DFT results

Crystal & Space group & Case & Functional & Remark & Result \\
\hline
Hf2RuNi & P4/mmm & - & PBEsol & - & calculated VBM–CBM gap 0.0 eV \\
Rh2AgCu3 & Pm & - & RPBE & - & enthalpy of formation 0.1 eV atom⁻¹ \\
La2PbHfO6 & P4/mmm & - & PBE & doubtful: it includes the strain energy of another functional's geometry & enthalpy of formation -2.3 eV atom⁻¹ \\
Ta4WMo3N8 & C2/m & biaxially strained by +1.5% in the (010) plane & r²SCAN & - & longest Mo bond length in the first coordination shell 2.242 Å; strain perpendicular to the (010) plane -1.191 % \\
AuCuSn8 & C222 & ε_[010] = -0.8%, uniaxial & vdW-DF-cx & - & strain energy Es 0.220 meV/atom; σ_uniaxial (tensile > 0) -0.401 GPa \\
BaMnPBi & I4/mmm & - & MACE-MPA-0 (machine-learned potential) & not the ground state & bulk modulus B0 32 GPa \\
Hf2GeSn & R3m & - & PBEsol & - & Debye temperature ΘD from the average sound velocity 233.5 K \\
WGe3O8 & C2 & - & PBE & - & enthalpy of formation -1.5 eV atom⁻¹ \\
Ga4Sn3Pb & I-42m & - & PBEsol & - & atomic volume 23 Å³/atom \\
ThGa12 & Fm-3m & - & r2SCAN+SOC & - & DOS within ~0.4 eV of EF 0.345 states/eV per atom \\
NbMoSe4 & - & two-dimensional (2D) nanosheet & LDA (VWN) & - & DOS within ~0.2 eV of EF 0.674 states/eV per atom \\
In2Al2AsSb3 & Imm2 & pressure: 1 GPa & PBE & - & atomic volume 25 Å³/atom \\
Hf3CoRu2B3 & Amm2 & biaxially strained by +2% in the (100) plane & PBE & doubtful: the average over energy may be far from the value at the Fermi level itself, and can even change the other way & DOS within ~0.2 eV of EF 0.240 states/eV per atom \\
Pb2Ge3C5 & C2 & - & MACE-MPA-0 (machine-learned potential) & - & atomic volume 14 Å³/atom \\
AlGaSb2 & P-4m2 & - & r2SCAN+D4 & - & atomic volume 29 Å³/atom \\
AgMg2GaSe4 & Pmn21 & biaxially strained by +3.6% in the (010) plane & LDA & - & calculated VBM–CBM gap 1.1 eV \\